First-principles data

* an isolated pair of neutral Rh and Ag atoms, lowest electronic state found, relative to the separate atoms: scalar-relativistic MP2 (remark: not checked against measurements) interaction energy ΔE_int at 1.6 Å 13.60 eV, interaction energy ΔE_int at 1.8 Å 4.919 eV, interaction energy ΔE_int at 2 Å 0.637 eV, interaction energy ΔE_int at 2.2 Å -1.148 eV, interaction energy ΔE_int at 2.4 Å -1.704 eV
* clean cobalt (0001) surface, reaction butanal → C4H7O* + H* (by C-H scission), 0.84 nm² cell, gas at 10 Pa: transition-state theory on optB88-vdW//r²SCAN+rVV10 (remark: r2SCAN+rVV10 missed its lab check on sticking probabilities) Ea(from adsorbed state, 250 °C) in the Arrhenius rate law 0.09 eV, log10 of the rate constant from the adsorbed state in s⁻¹ at 250 °C 12.1, log10(k_−1/s⁻¹) for the reverse step at 250 °C 8.2, log10 of the reactive sticking coefficient at 250 °C 0.0
* reaction SiO* → O* + Si* on Ru/Si-terminated CsCl-type RuSi(110): harmonic transition-state theory on optB88-vdW//rev-vdW-DF2 (remark: the same calculation in rev-vdW-DF2 missed its lab check on barriers) log₁₀(k_−1/s⁻¹), reverse step, per site with θ = 1 for each reacting adsorbate, T = 300 °C 9.0, log10 of the reactive uptake coefficient per gas-surface collision at T = 300 °C 0.0
* an adlayer of MoCp on Si-terminated hexagonal MoSi2(10-11), 1.78 nm² cell: rev-vdW-DF2 (remark: not checked against measurements; at best metastable in rev-vdW-DF2; lies above a mixture of thinner and denser layers in rev-vdW-DF2) ΔEf per adsorbate at 2.2 nm^-2 vs. Mo(s), CH4(g), H2(g), mean 4.43 eV
* beta-trisilicon tetranitride, Ti interstitial (Ti_i), net spin 2 μB at charge 0 and 1 μB at charge -1, in a metastable form at charge 0: r²SCAN + one-dimensional multiphonon theory with HSE06 coupling (remark: one charge is never the lowest (negative U); depends on where the coupling is taken; such values missed their lab check badly, and real capture can be far faster) direct multiphonon electron capture cross-section at 300 K, charge state 0 1.1e-18 cm²
* clean copper (111) surface, reaction Hf(NEtMe)4 → C12H31HfN4* + H* (by C-H scission; Hf(NEtMe)4 = tetrakis(ethylmethylamido)hafnium) at a full inhibitor layer of pyridine (bound by pyridine → C5H4N* + ½ H2; 4.7 per nm²), 1.48 nm² cell, gas at 10 Pa: transition-state theory on r²SCAN+rVV10 (remark: not checked against measurements; a higher saddle may lie on the way; assumes that the H is carried off; the inhibitors move aside, over an unknown barrier; with estimated vibrations) log₁₀ of the net reaction rate per surface site (s⁻¹) at 150 °C, side reactions ignored -26.3, log₁₀ of the net reaction rate per surface site (s⁻¹) at 250 °C, side reactions ignored -22.1, log₁₀ of the net reaction rate per surface site (s⁻¹) at 350 °C, side reactions ignored -19.2
* hydrogenated amorphous silicon nitride (SiN:H) with 20% H (modelled as Si44N62H26), reaction Si-N + H2 → Si-H + H-N of one molecule with one Si-N bond, at one 1.71 Å bond picked as typical, with the attacked Si bonded to 4 N, and the leaving N to 3 Si at angles of 117° and 126° to the bond: PBE0-D3(BJ) on r²SCAN+rVV10 geometries (remark: the same calculation in r2SCAN+rVV10 missed its lab check on reaction energies; the glass is a bond-switching model; the attacked bond doesn't fully break) energy of reaction from the separated gas molecule and glass, negative when energetically favored 1.80 eV
* gas-phase reaction IrCp(CO)(NCMe) → IrCp(CO) + MeCN, NCMe: acetonitrile: a collision-limit estimate on PBE0-D3(BJ) (remark: not checked against measurements; a ground state's spin is unsure) log10 of the upper limit to the high-pressure-limit rate constant (s⁻¹) at 200 °C 0.1, log10 of the upper limit to the high-pressure-limit rate constant (s⁻¹) at 300 °C 3.2, log10 of the upper limit to the high-pressure-limit rate constant (s⁻¹) at 400 °C 5.4
* interstitial N in the Σ5 (310)[001] symmetric tilt GB of the L1_2 phase Al3Sc, one solute atom per 1.06 nm²: RPBE (remark: not checked against measurements) minimum segregation energy over all sites, referenced to an interstitial site in bulk Al3Sc (negative = attractive) -1.02 eV
* the gas-phase reaction Nb(O)Et3 → Nb(O)Et2 + Et: PBE0-D3(BJ) (remark: not checked against measurements) bond dissociation energy at 298 K (as an enthalpy) 249.6 kJ/mol, entropy of reaction at 298 K and 1 bar 158 J/(mol K)
* gas-phase reaction CH3C(O)OH + Si(O)(OSiH3)3 → CH2C(O)OH + Si(OH)(OSiH3)3, second reactant: a molecular model of a non-bridging oxygen, which is an Si-O radical; surface modeled: silica: ωB97X-D3(BJ) length of the newly formed O–H bond in the second product 0.96 Å, Mayer bond order of the new O-H bond in the second product 0.93, partial atomic charge (Hirshfeld) of the reaction-center O in product 2 -0.31 e
* B2 AlIr: PBEsol (remark: not checked against measurements) product of bulk resistivity and electron mean free path, ρ₀λ, for constant mean free path 22.8 ×10⁻¹⁶ Ω m²
* ruthenium metal (P63/mmc), Ga replacing Ru at the coherent twin interface with (10-12) twin plane: r²SCAN Ga Bader charge, tighter site in the fault plane 0.42 e, shortest Ga–neighbor bond length on the tighter site in the fault plane 2.541 Å, Bader charge on Ga in the bulk-like region far from the fault 0.43 e, nearest-neighbor distance of Ga far from the fault 2.665 Å, relaxation volume at a bulk-like site far from the fault plane 0.8 Å3
* the Si-terminated fluorite NiSi2(111) / 7 atomic planes of N-terminated rock-salt TaN(111) / Si-terminated fluorite NiSi2(111) junction, listed from the bottom up, matched at 3:4:3 surface cells, strained by up to 3%, each crystal's close-packed rows turned from the last one's by 30° then 30°, the two leads aligned: r²SCAN (remark: an idealized interface) interlayer spacing at the TaN/top NiSi2 interface 1.56 Å, minimum N–Si separation across the TaN/upper NiSi2 interface 1.79 Å, minimum N–Ni separation across the TaN/upper NiSi2 interface 2.60 Å, minimum Ta–Si separation across the TaN/upper NiSi2 interface 2.69 Å, minimum Ta–Ni separation across the TaN/upper NiSi2 interface 2.90 Å
* the reaction AlH* → Al* + H* on Ir(111): rev-vdW-DF2 (remark: this method puts whole depositions too far uphill) reaction energy at infinite separation of the adsorbed species -0.03 eV
* interface of fcc Al(111) with overlying CsCl-type RuAl(110), listed from the bottom up, matched at 13:7 surface cells, strained by up to 1.2%, close-packed rows parallel: RPBE (remark: the same calculation in r2SCAN missed its lab check; an idealized interface) Al/RuAl work of adhesion, Al lower and RuAl upper 3.20 J/m2